formula; system; method; largest ∠F–Mo–N [degrees]
gaseous MoF3(NH2)⁻; quartet, anion of: amidotrifluoromolybdenum; ωB97X-D3(BJ); 137